Computed values

| compound | symmetry | system | method | remark | result |
|---|---|---|---|---|---|
| tetragonal cobalt distannide | I4/mcm | - | HISS | - | DOS near EF (about ±0.4 eV) 0.296 states/eV per atom |
| trigonal Pt5S3Se5Te2 | P3m1 | - | r2SCAN+D3(BJ) | - | DOS near EF (about ±0.4 eV) 0.234 states/eV per atom |
| orthorhombic CaYPd6Au4 | Immm | - | DFT (r2SCAN) | - | DOS near EF (about ±0.4 eV) 0.463 states/eV per atom; maximum phonon frequency at Γ (simulation cell) 258.5 cm^-1 |
| tetragonal FeIr3 | P4/mmm | +2.25% (001) biaxial strain | DFT (r2SCAN) | - | DOS near EF (about ±0.4 eV) 0.933 states/eV per atom; maximum phonon frequency at Γ (simulation cell) 210.1 cm^-1; largest atomic spin magnetic moment 3.280 μB; strain energy 17.98 meV per atom; mean in-plane stress σ∥ (positive = tensile) 9.043 GPa |
| Ti6HfNb2In3 | Cmmm | - | hybrid DFT (HSE06) | - | DOS near EF (about ±0.4 eV) 0.746 states/eV per atom; maximum phonon frequency at Γ (simulation cell) 253.9 cm^-1; ΔE_mix vs. P4/mmm Ti2NbIn and P4/mmm Ti2HfIn 13.27 meV per atom |
| tetragonal Pd5Pt3Si4 | I-42m | - | hybrid DFT (HSE06) | - | DOS near EF (about ±0.4 eV) 0.267 states/eV per atom; polycrystalline shear modulus in the Voigt-Reuss-Hill approximation 63.83 GPa; Young's modulus (Voigt–Reuss–Hill average) 172.5 GPa; maximum phonon frequency at Γ (simulation cell) 410.4 cm^-1; ΔE_mix vs. I4/mmm Pt2Si and I4/mmm Pd2Si -17.51 meV per atom; VRH Poisson's ratio 0.351 |
| MoWAu10 | C2/m | - | DFT (PBEsol) | - | DOS near EF (about ±0.4 eV) 0.820 states/eV per atom; spin polarization near EF -0.73 %; polycrystalline shear modulus in the Voigt-Reuss-Hill approximation 40.04 GPa; Young's modulus (Voigt–Reuss–Hill average) 111.9 GPa; maximum phonon frequency at Γ (simulation cell) 171.2 cm^-1; largest atomic spin magnetic moment 1.264 μB |
| ZrTi2Nb6 | Fmmm | - | r2SCAN+D3(BJ)-ATM | - | DOS near EF (about ±0.4 eV) 1.455 states/eV per atom |
| RuNi3Si8 | Pm-3m | +2.4% biaxial strain in the (001) plane, other dimensions held | DFT (r2SCAN) | - | DOS near EF (about ±0.4 eV) 0.231 states/eV per atom; mean in-plane stress σ∥ (positive = tensile) 7.609 GPa |
| orthorhombic Co6Zn3Si2Ge | Cmmm | - | DFT (PBEsol) | doubtful: it relaxed to a cell whose proportions differ from the given one's by over 8% | DOS near EF (about ±0.4 eV) 0.549 states/eV per atom; polycrystalline shear modulus in the Voigt-Reuss-Hill approximation 70.27 GPa; Young's modulus (Voigt–Reuss–Hill average) 188.9 GPa; maximum phonon frequency at Γ (simulation cell) 382.4 cm^-1; ΔE_mix vs. P4/mmm Co2ZnSi and P4/mmm Co2ZnGe 10.27 meV per atom; VRH Poisson's ratio 0.344 |
| orthorhombic PbGe5SiC | Pmm2 | - | hybrid DFT (HSE06) | - | DOS near EF (about ±0.4 eV) 0.074 states/eV per atom; ΔE_mix vs. Pmm2 PbGe5Si2 and Pmm2 PbGe5C2 51.54 meV per atom |
| monoclinic V2MoRuN2 | C2 | - | TPSS | - | DOS near EF (about ±0.4 eV) 0.650 states/eV per atom |